Calculated properties

gaseous GaMe2(AsH3), name: (arsine)dimethylgallium; binary-encounter-Bethe (BEB) theory on G0W0 levels//ωB97X-D3(BJ) (remark: not checked against measurements); total electron-impact ionization cross section at 50 eV 15.8 Å²; total electron-impact ionization cross section at 70 eV 16.1 Å²; total electron-impact ionization cross section at 100 eV 15.2 Å²; total electron-impact ionization cross section at 200 eV 11.8 Å²; total electron-impact ionization cross section at 500 eV 6.93 Å²; total electron-impact ionization cross section at 1000 eV 4.26 Å²
amorphous Ga2O3, Ga atom (bonded to 5 O; 3.72 Å from the defect) at an O vacancy (charge +2; the missing O was bonded to 2 Ga; nearest metals Ga at 2.5 Å, Ga at 2.9 Å, Ga at 3.2 Å, Ga at 3.4 Å and Ga at 3.6 Å); HSE06 on r2SCAN geometries (remark: such values missed their lab check; a learned potential made the glass; includes a lasting rearrangement of the glass; the sign means little, as η is near 1); C_Q(⁷¹Ga) -19.6 MHz
clean W(110) surface, C atom (bonded to 2 H, N and C) of intact adsorbed BuNH2, adsorbed at an areal density of 0.88/nm²; r2SCAN+rVV10; carbon–hydrogen bond length 1.10 Å; carbon–nitrogen bond length 1.49 Å; bond length d(C-C) 1.51 Å; z − z(top heavy atom of the adsorbate-free surface) 3.2 Å
atomic Rh adsorbed on Rh(111) precovered with 6.0 P per nm², 1.01 nm² cell; rev-vdW-DF2 (remark: this method missed its lab check on clean surfaces; the surface itself rearranges); ΔE_form vs. Rh(s) 0.18 eV; adsorption energy penalty vs. the clean surface (positive = weaker binding) -1.36 eV
substrate-free ZrO2 film 6 cation layers thick, cut parallel to the (101) plane of the tetragonal P42/nmc crystal, indexed on a 3.6 × 3.6 × 5.2 Å cell, with 2 H2O taken up on each face, doped with 1 Al for Zr and 1 interstitial H per 45 Å² cell, dopants in the second cation layer; one-shot HSE06 on r2SCAN+rVV10 orbitals and geometries (remark: not checked against measurements; sensitive to the arrangement of H; the k-mesh can miss a band edge); ionization energy of the surface near the dopants 7.47 eV; ionization energy (IE) on the side opposite the dopants 7.56 eV; EA (surface nearest the dopants) 1.67 eV; χ (surface far from the dopants) 1.76 eV; calculated bandgap (counting any surface states) 5.80 eV
gas-phase dissociation CrO2H(NMe2) → Cr(O)H(NMe2) + O; CCSD(T)//ωB97X-D3(BJ) (remark: not checked against measurements; some of this molecule's thresholds have a large triples correction); BDE(0 K) 5.85 eV
amorphous SiO2 with 4.1 OH per nm², band of the O-H stretch of hydrogen-bonded OH bonded to Si (the lower in wavenumber of 2 such; one mode per cell) at the reacting site before the step O-H* + SiMe3(NEt2) → O-SiMe2(NEt2)* + CH4, 1.5 nm² cell; PBEsol (remark: not checked against measurements; one small patch, and a learned potential made the glass); IR intensity per cell with the field normal to the surface 0.1 km/mol
the reactant complex of the gas-phase abstraction Ni(Me-amd)2 + OH → Ni(CH3NC(CH3)NCH2)(Me-amd) + H2O, doublet; Me-amd: N,N'-dimethylacetamidinate; r2SCAN-D4//ωB97X-D3(BJ) (remark: not checked against measurements); 298 K enthalpy referenced to the isolated reactants -198.5 kJ mol⁻¹
4H-SiC, substitutional Mo on the Si site (Mo(Si)), 4H polytype, quasi-cubic Si site, charge q = 0, spin moment 2 μ_B; r2SCAN + T-matrix (remark: not checked against measurements; leaves out scattering by the defect's spin or reorientation); ν_res, lowest resonant scattering frequency of phonons, sharp or broad, from phase shifts 3.8 THz
a-InGaZnO (In:Ga:Zn = 1:3:2), O atom (bonded to 2 Ga and 1 Zn; 2.87 Å from the defect) at an O vacancy holding two H (charge 0; as two H on metals; the missing O was bonded to 2 Ga and 2 Zn; nearest metals Zn at 1.9 Å, Ga at 2.0 Å, Ga at 2.1 Å, Zn at 2.4 Å and Zn at 3.4 Å); HSE06 on r2SCAN geometries (remark: such values missed their lab check; a learned potential made the glass); ¹⁷O quadrupolar coupling constant C_Q 4.76 MHz
amorphous ternary oxide containing indium and gallium in a mole ratio of 3 to 1, In atom (bonded to 5 O and 1 H; to 6 O without the defect; 2.12 Å from the defect) at an O vacancy holding one H (charge +1; as H on metal; the missing O was bonded to 4 In; nearest metals In at 2.2 Å, In at 2.3 Å, In at 2.3 Å, In at 2.4 Å and In at 3.6 Å); HSE06 on r2SCAN geometries (remark: such values missed their lab check, which had only other elements; a learned potential made the glass; the sign means little, as η is near 1); ¹¹⁵In nuclear quadrupole coupling constant (C_Q) -258 MHz
TaSi2 [P6222], V on Ta's site; r2SCAN; QTAIM atomic charge q(V) 0.93 e; V magnetic moment 0 μB; V_rel -4.9 Å³; minimum V-Si distance 2.54 Å; minimum V-Ta distance 3.25 Å